Calculated properties

Task: estimate the r²SCAN result for an O atom (bonded to 2 In and 1 Ga; 2.86 Å from the defect) at an O vacancy (charge +2; the missing O was bonded to 3 In; nearest metals In at 2.7 Å, In at 2.7 Å, Ga at 2.8 Å, In at 2.9 Å and In at 3.2 Å) in amorphous In-Ga oxide (In:Ga = 1:1) (remark: such values missed their lab check; a learned potential made the glass).
Answer: ¹⁷O C_Q 5.21 MHz and EFG asymmetry parameter η 0.89

Task: estimate the r²SCAN result for an O atom (bonded to 3 In; 3.57 Å from the defect) at an O vacancy (charge 0; the missing O was bonded to 4 In; nearest metals In at 1.5 Å, In at 1.9 Å, In at 2.4 Å, In at 2.6 Å and In at 3.7 Å) in amorphous In-Ga-Zn-O (In:Ga:Zn = 10:1:1) (remark: such values missed their lab check; a learned potential made the glass; includes a lasting rearrangement of the glass).
Answer: ¹⁷O C_Q 4.95 MHz and EFG asymmetry parameter η 0.34

Task: estimate the r²SCAN result for an O atom (bonded to 4 Zn; to 5 Zn without the defect; 1.77 Å from the defect) at interstitial H (charge +1; as a hydroxyl; nearest metals Zn at 2.5 Å, Zn at 2.5 Å, Zn at 2.6 Å, Zn at 2.8 Å and Zn at 2.9 Å) in amorphous oxide of Ga and Zn in the atomic ratio 1:5 (remark: such values missed their lab check; a learned potential made the glass; includes a lasting rearrangement of the glass; the sign means little, as η is near 1).
Answer: ¹⁷O C_Q 3.58 MHz and EFG asymmetry parameter η 0.98

Task: estimate the r2SCAN with semicore states result for an O atom (bonded to 2 Ga and 2 Zn at 1.83 to 2.25 Å) in amorphous oxide of Ga and Zn in the atomic ratio 2:1 (defect-free, melt-quenched sample 7) (remark: such values missed their lab check; a learned potential made the glass).
Answer: ¹⁷O C_Q 3.60 MHz

Task: estimate the LAK on r2SCAN geometries result for an O atom (bonded to 1 Ga and 2 Zn; 2.83 Å from the defect) at an O vacancy holding two H (charge +2; as one H on metal and a hydroxyl; the missing O was bonded to 1 Ga and 3 Zn; nearest metals Zn at 1.9 Å, Zn at 2.0 Å, Zn at 2.3 Å, Ga at 3.1 Å and Zn at 3.4 Å) in amorphous In-Ga-Zn oxide (In:Ga:Zn = 2:1:3) (remark: such values missed their lab check; a learned potential made the glass).
Answer: ¹⁷O C_Q 3.68 MHz

Q: What does HSE06 on r2SCAN geometries give for an O atom (bonded to 1 In and 2 Ga; 2.72 Å from the defect) at interstitial H (charge -1; as H on metal; nearest metals Ga at 1.6 Å, In at 2.6 Å, Ga at 2.7 Å, Zn at 2.7 Å and Ga at 2.8 Å) in amorphous In-Ga-Zn-O (In:Ga:Zn = 2:1:1) (remark: such values missed their lab check; a learned potential made the glass; usually not the lowest form at this charge)?
A: The ¹⁷O C_Q is -5.00 MHz.

Task: estimate the LAK on r2SCAN geometries result for an O atom (bonded to 2 In and 2 Zn at 1.93 to 2.27 Å) in amorphous In-Zn oxide (In:Zn = 1:1) (defect-free, quenched sample 7) (remark: such values missed their lab check; a learned potential made the glass).
Answer: ¹⁷O C_Q 2.43 MHz

Task: estimate the LAK on r2SCAN geometries result for an O atom (bonded to 2 In and 2 Zn; 3.89 Å from the defect) at interstitial H (charge -1; as a hydroxyl; nearest metals In at 2.5 Å, In at 2.6 Å, In at 2.8 Å, In at 2.9 Å and In at 3.3 Å) in amorphous In-Zn oxide (In:Zn = 1:2) (remark: such values missed their lab check; a learned potential made the glass; metals trap two of the electrons, and in HSE06 such forms are almost never as stable as charge +1; includes a lasting rearrangement of the glass; the sign means little, as η is near 1).
Answer: ¹⁷O C_Q 1.14 MHz

Task: estimate the r²SCAN result for an O atom (bonded to 2 In and 2 Ga; 3.38 Å from the defect) at an O vacancy holding one H (charge -1; as H on metal; the missing O was bonded to 4 In; nearest metals In at 2.0 Å, In at 2.2 Å, In at 2.4 Å, In at 2.6 Å and Ga at 3.4 Å) in amorphous In-Ga oxide (In:Ga = 2:1) (remark: such values missed their lab check; a learned potential made the glass; it may ionize in a larger cell; metals trap two of the electrons, and in HSE06 such forms are almost never as stable as charge +1; includes a lasting rearrangement of the glass; the sign means little, as η is near 1).
Answer: ¹⁷O C_Q -3.02 MHz and EFG asymmetry parameter η 0.93

Task: estimate the HSE06 on r2SCAN geometries result for an O atom (bonded to 1 Ga and 3 Zn; to 1 Ga and 2 Zn without the defect; 3.26 Å from the defect) at an O vacancy holding two H (charge +2; as one H on metal and a hydroxyl; the missing O was bonded to 4 Zn; nearest metals Zn at 1.8 Å, Zn at 2.1 Å, Zn at 2.7 Å, Zn at 2.9 Å and Ga at 3.5 Å) in amorphous In-Ga-Zn oxide (In:Ga:Zn = 1:3:6) (remark: such values missed their lab check; a learned potential made the glass).
Answer: ¹⁷O C_Q 2.75 MHz

Task: estimate the r²SCAN result for an O atom (of a hydroxyl; neighbours Zn at 1.90 Å (which has 4 O), Zn at 2.06 Å (4 O), In at 2.32 Å (6 O); H at 1.008 Å; 1.01 Å from the defect) at interstitial H (charge +1; as a hydroxyl; nearest metals Zn at 2.4 Å, Zn at 2.6 Å, Zn at 2.8 Å, Ga at 2.9 Å and In at 3.0 Å) in amorphous In-Ga-Zn-O (In:Ga:Zn = 1:1:2) (remark: such values missed their lab check; a learned potential made the glass; includes a lasting rearrangement of the glass).
Answer: ¹⁷O C_Q -3.83 MHz and EFG asymmetry parameter η 0.19

Task: estimate the r2SCAN with semicore states result for an O atom (bonded to 3 In and 1 Ga at 1.85 to 2.26 Å) in amorphous oxide of In and Ga in the atomic ratio 3:1 (defect-free, melt-quenched sample 8) (remark: such values missed their lab check; a learned potential made the glass).
Answer: ¹⁷O C_Q -2.99 MHz

Q: What does r²SCAN give for an O atom (bonded to 2 Ga and 1 Zn; 1.53 Å from the defect) at interstitial H (charge +1; as a hydroxyl; nearest metals Zn at 2.3 Å, Ga at 2.3 Å, Zn at 2.4 Å, Ga at 2.6 Å and Ga at 2.6 Å) in amorphous oxide of Ga and Zn in the atomic ratio 1:1 (remark: such values missed their lab check; a learned potential made the glass)?
A: The ¹⁷O C_Q is 3.54 MHz and the EFG asymmetry parameter η is 0.55.

Q: What does HSE06 on r2SCAN geometries give for an O atom (bonded to 1 Ga and 2 Zn; 3.24 Å from the defect) at an O vacancy holding one H (charge +1; as H on metal; the missing O was bonded to 1 Ga and 3 Zn; nearest metals Ga at 1.8 Å, Zn at 2.0 Å, Zn at 2.3 Å, Zn at 3.1 Å and Ga at 3.4 Å) in amorphous oxide of Ga and Zn in the atomic ratio 1:2 (remark: such values missed their lab check; a learned potential made the glass; includes a lasting rearrangement of the glass)?
A: The ¹⁷O C_Q is 6.83 MHz.

Task: estimate the HSE06 on r2SCAN geometries result for an O atom (neighbours Ga at 1.87 Å (which has 4 O), Ga at 1.93 Å (4 O), In at 2.13 Å (6 O); 1.46 Å from the defect) at an O vacancy (charge +2; the missing O was bonded to 1 In and 2 Ga; nearest metals Ga at 1.7 Å, In at 2.4 Å, Ga at 2.9 Å, Ga at 3.0 Å and In at 3.4 Å) in amorphous In-Ga-Zn-O (In:Ga:Zn = 3:2:1) (remark: such values missed their lab check; a learned potential made the glass; includes a lasting rearrangement of the glass).
Answer: ¹⁷O C_Q 6.87 MHz and EFG asymmetry parameter η 0.48

Task: estimate the LAK on r2SCAN geometries result for an O atom (bonded to 1 In and 2 Ga at 1.81 to 2.11 Å) in amorphous In-Ga-Zn-O (In:Ga:Zn = 3:1:1) (defect-free, melt-quenched sample 6) (remark: such values missed their lab check; a learned potential made the glass).
Answer: ¹⁷O C_Q 5.05 MHz

Q: What does r²SCAN give for an O atom (neighbours Ga at 1.86 Å (which has 3 O), Ga at 1.88 Å (5 O), Zn at 1.92 Å (5 O); 2.76 Å from the defect) at an O vacancy holding one H (charge -1; as H on metal; the missing O was bonded to 1 In, 2 Ga and 1 Zn; nearest metals Ga at 1.5 Å, Zn at 1.7 Å, In at 2.4 Å, Ga at 2.5 Å and Ga at 2.9 Å) in amorphous InGaZnO4 (remark: such values missed their lab check; a learned potential made the glass; it may ionize in a larger cell; metals trap two of the electrons, and in HSE06 such forms are almost never as stable as charge +1)?
A: The ¹⁷O C_Q is 4.88 MHz and the EFG asymmetry parameter η is 0.73.

Task: estimate the r²SCAN result for an O atom (bonded to 4 Ga; 3.35 Å from the defect) at interstitial H (charge -1; as a hydroxyl; nearest metals Ga at 2.5 Å, Ga at 2.6 Å, Ga at 2.9 Å, Ga at 3.2 Å and Ga at 3.2 Å) in amorphous Ga2O3 (a-Ga2O3) (remark: such values missed their lab check; a learned potential made the glass; it may ionize in a larger cell; metals trap two of the electrons; the sign means little, as η is near 1).
Answer: ¹⁷O C_Q -2.26 MHz and EFG asymmetry parameter η 1

Task: estimate the HSE06 on r2SCAN geometries result for an O atom (bonded to 2 In and 2 Zn; 4.00 Å from the defect) at an O vacancy (charge 0; the missing O was bonded to 1 In and 2 Zn; nearest metals Zn at 1.7 Å, In at 1.8 Å, Zn at 2.4 Å, In at 3.5 Å and In at 3.5 Å) in amorphous oxide of In and Zn in the atomic ratio 2:1 (remark: such values missed their lab check; a learned potential made the glass; includes a lasting rearrangement of the glass).
Answer: ¹⁷O C_Q -1.91 MHz

Q: What does r²SCAN give for an O atom (bonded to 1 In and 3 Zn; 3.30 Å from the defect) at interstitial H (charge -1; as a hydroxyl; nearest metals In at 2.6 Å, Zn at 2.7 Å, In at 2.7 Å, Zn at 2.9 Å and Zn at 2.9 Å) in amorphous In-Zn oxide (In:Zn = 1:3) (remark: such values missed their lab check; a learned potential made the glass; it may ionize in a larger cell; metals trap two of the electrons, and in HSE06 such forms are almost never as stable as charge +1; includes a lasting rearrangement of the glass)?
A: The ¹⁷O C_Q is 3.50 MHz and the EFG asymmetry parameter η is 0.30.

Q: What does r²SCAN give for an O atom (bonded to 4 In; 3.40 Å from the defect) at an O vacancy with one H 2.3 Å away (charge -1; as H on metal; the missing O was bonded to 3 In and 1 Ga; the metals nearest to the vacant site are Ga at 1.8 Å, In at 2.1 Å, In at 2.3 Å, In at 2.7 Å and Zn at 3.0 Å) in amorphous In-Ga-Zn oxide (In:Ga:Zn = 3:1:2) (remark: such values missed their lab check; a learned potential made the glass; the structure isn't a minimum in HSE06; it may ionize in a larger cell; metals trap two of the electrons, and in HSE06 such forms are almost never as stable as charge +1)?
A: The ¹⁷O C_Q is 3.39 MHz and the EFG asymmetry parameter η is 0.59.

Task: estimate the LAK on r2SCAN geometries result for an O atom (bonded to 2 Ga and 1 Zn; 4.00 Å from the defect) at interstitial H (charge +1; as a hydroxyl; nearest metals Ga at 2.3 Å, Ga at 2.4 Å, Zn at 2.5 Å, Zn at 2.9 Å and Ga at 3.1 Å) in amorphous In-Ga-Zn oxide (In:Ga:Zn = 1:3:2) (remark: such values missed their lab check; a learned potential made the glass; includes a lasting rearrangement of the glass).
Answer: ¹⁷O C_Q 5.09 MHz

Task: estimate the LAK on r2SCAN geometries result for an O atom (bonded to 4 Zn at 1.88 to 2.01 Å) in amorphous oxide of In and Zn in the atomic ratio 1:5 (defect-free, melt-quenched sample 4) (remark: such values missed their lab check; a learned potential made the glass).
Answer: ¹⁷O C_Q 1.12 MHz

Q: What does HSE06 on r2SCAN geometries give for an O atom (neighbours Ga at 1.86 Å (which has 3 O), In at 2.01 Å (4 O), In at 2.15 Å (5 O); 2.48 Å from the defect) at an O vacancy holding one H (charge +1; as H on metal; the missing O was bonded to 2 In, 1 Ga and 1 Zn; nearest metals Ga at 1.9 Å, In at 2.3 Å, Zn at 2.5 Å, In at 2.7 Å and In at 3.9 Å) in amorphous In-Ga-Zn-O (In:Ga:Zn = 4:1:1) (remark: such values missed their lab check; a learned potential made the glass)?
A: The ¹⁷O C_Q is 5.84 MHz and the EFG asymmetry parameter η is 0.45.

Q: What does r²SCAN give for an O atom (bonded to 3 In and 1 Zn; 3.51 Å from the defect) at interstitial H (charge +1; as a hydroxyl; nearest metals In at 2.5 Å, In at 2.6 Å, In at 2.7 Å, Ga at 2.7 Å and Zn at 3.0 Å) in amorphous In-Ga-Zn-O (In:Ga:Zn = 5:1:6) (remark: such values missed their lab check; a learned potential made the glass)?
A: The ¹⁷O C_Q is 3.69 MHz and the EFG asymmetry parameter η is 0.11.

Q: What does LAK on r2SCAN geometries give for an O atom (bonded to 1 In, 2 Ga and 1 Zn; 2.77 Å from the defect) at an O vacancy holding one H (charge +1; as H on metal; the missing O was bonded to 1 In and 2 Ga; nearest metals Ga at 1.8 Å, In at 1.9 Å, Ga at 2.8 Å, Ga at 3.3 Å and Ga at 3.4 Å) in amorphous In-Ga-Zn-O (In:Ga:Zn = 2:3:1) (remark: such values missed their lab check; a learned potential made the glass; the sign means little, as η is near 1)?
A: The ¹⁷O C_Q is -2.38 MHz.

Task: estimate the LAK on r2SCAN geometries result for an O atom (bonded to 3 In and 1 Ga at 1.88 to 2.39 Å) in amorphous In-Ga-Zn-O (In:Ga:Zn = 1:2:1) (defect-free, melt-quenched sample 8) (remark: such values missed their lab check; a learned potential made the glass).
Answer: ¹⁷O C_Q -2.24 MHz

Q: What does r²SCAN give for an O atom (bonded to 4 Ga; to 3 Ga without the defect; 2.71 Å from the defect) at interstitial H (charge -1; as H on metal; nearest metals Ga at 1.5 Å, Ga at 2.6 Å, Ga at 2.6 Å, In at 2.9 Å and Zn at 3.2 Å) in amorphous In-Ga-Zn oxide (In:Ga:Zn = 1:4:1) (remark: such values missed their lab check; a learned potential made the glass; usually not the lowest form at this charge; includes a lasting rearrangement of the glass)?
A: The ¹⁷O C_Q is 2.02 MHz and the EFG asymmetry parameter η is 0.39.

Task: estimate the r²SCAN result for an O atom (bonded to 4 In; 2.94 Å from the defect) at an O vacancy holding one H (charge +1; as H on metal; the missing O was bonded to 4 In; nearest metals In at 2.0 Å, In at 2.3 Å, In at 2.5 Å, In at 2.9 Å and Zn at 3.4 Å) in amorphous oxide of In and Zn in the atomic ratio 5:1 (remark: such values missed their lab check; a learned potential made the glass).
Answer: ¹⁷O C_Q 2.26 MHz and EFG asymmetry parameter η 0.51

Q: What does LAK on r2SCAN geometries give for an O atom (bonded to 2 Ga at 1.81 to 1.83 Å) (the lower in coupling of 2 such) in amorphous oxide of In and Ga in the atomic ratio 1:5 (defect-free, melt-quenched sample 6) (remark: such values missed their lab check; a learned potential made the glass; the sign means little, as η is near 1)?
A: The ¹⁷O C_Q is -4.43 MHz.

Q: What does HSE06 on r2SCAN geometries give for an O atom (bonded to 2 In, 1 Ga and 1 Zn; 3.10 Å from the defect) at an O vacancy with one H 3.8 Å away (charge -1; as H on metal; the missing O was bonded to 1 Ga and 2 Zn; the metals nearest to the vacant site are In at 1.6 Å, In at 1.8 Å, Zn at 1.9 Å, Zn at 3.5 Å and In at 3.6 Å) in amorphous In-Ga-Zn-O (In:Ga:Zn = 5:1:3) (remark: such values missed their lab check; a learned potential made the glass; it may ionize in a larger cell; metals trap two of the electrons, and in HSE06 such forms are almost never as stable as charge +1)?
A: The ¹⁷O C_Q is 1.98 MHz.

Task: estimate the HSE06 on r2SCAN geometries result for an O atom (bonded to 1 In and 2 Ga; 3.00 Å from the defect) at interstitial H (charge -1; as H on metal; nearest metals Ga at 1.6 Å, Ga at 2.2 Å, Ga at 2.6 Å, In at 2.8 Å and Ga at 3.1 Å) in amorphous oxide of In and Ga in the atomic ratio 1:2 (remark: such values missed their lab check; a learned potential made the glass; usually not the lowest form at this charge).
Answer: ¹⁷O C_Q 5.49 MHz